HSE06 run on MgHgZnTe3 (Imm2) finished: computed bandgap = 1.5 eV
HSE06+D3(BJ) run on C3H9In (P42/n), at 3 GPa finished: computed bandgap = 5.2 eV
HSE06 run on LaNa2BiS4 (P-1), -2% uniaxial strain along [001] finished: computed bandgap = 3.1 eV
LAK run on Hf3S4SeTe (P3m1), +0.8% biaxial strain in the (0001) plane finished: computed bandgap = 0.0 eV
HSE06 run on Sc5Co4Sb (P4/mmm), no spin finished: computed bandgap = 0.0 eV
evGW0@r²SCAN run on monoclinic ferrocene (C10H10Fe), at 1 GPa finished: computed bandgap = 5.2 eV
OFR2 run on SrPbMo2O8 (I-4), +0.8% uniaxial strain along [001] finished: computed bandgap = 3.0 eV
MGGAC run on Sr2BiSbO4BrCl (Pm), at 2 GPa finished: computed bandgap = 4.2 eV
PBEsol run on TaTiCo2 (P21/m) finished: computed bandgap = 0.0 eV
MS2 run on HfTi2GeO8 (Cmmm) finished: computed bandgap = 2.2 eV
LDA run on MnNiZn6 (I4/mmm), at 12 GPa finished: computed bandgap = 0.0 eV
HSE06 run on ordered NaIn0.5Ga0.5S2 (Amm2) finished: computed bandgap = 2.7 eV
HSE06 run on RuCuAl3 (I4mm), +6.75% shear strain between [110] and [001] finished: computed bandgap = 0.0 eV
r²SCAN+rVV10 run on GaAl5P4As2 (Cm) finished: computed bandgap = 1.9 eV
HSE06+D3(BJ) run on carbon ditelluride (Ibam), at 6 GPa finished: computed bandgap = 0.0 eV
HSE06+D3(BJ) run on C20H16Br4FeS8Se8 (P-1) finished: computed bandgap = 0.0 eV